HSE06 on r2SCAN geometries predicts that a metal with a share of the trapped electrons at an O vacancy (charge 0) in amorphous InGaZnO4 (cooled at 3 K/ps) (remark: such values missed their lab check, which had only other elements; a learned potential made the glass; some sites may ionize in a larger cell; some sites include a lasting rearrangement of the glass) has a ¹¹⁵In NMR quadrupolar coupling magnitude abs(C_Q), averaged over 18 In sites of 276 MHz, a min. absolute ¹¹⁵In QCC (C_Q, 18 In sites) of 77 MHz, a magnitude of the ¹¹⁵In NQCC C_Q, highest of 18 In-occupied sites of 499 MHz, a spread (1 s.d.) in the absolute value of the nuclear quadrupole coupling constant C_Q of ¹¹⁵In among 18 sites where the atom is indium of 123 MHz, a site-averaged magnitude of C_Q for ¹¹⁵In coordinated to 4 O (8 sites) of 285 MHz and a site-averaged magnitude of C_Q for ¹¹⁵In coordinated to 5 O (8 sites) of 219 MHz.
HSE06 predicts that Zr on Si's site next to a vacancy of O in α-quartz SiO2 (space group P3221) (charge -1, spin 1/2, about C1 symmetry, nucleus: Si with 3 O at 1.68 Å, 2.66 Å from the atom with the most spin) (remark: the isotropic part lacks core polarization) has an isotropic part of the ²⁹Si hyperfine tensor of 79.0 MHz and a b(²⁹Si) (A∥ = a + 2b) of -6.44 MHz.